* ordered Rb0.5K0.5ClF6 in R-3, no. 148: PBEsol energy of mixing from KClF6 and RbClF6 in the R-3 structure 0.515 meV/atom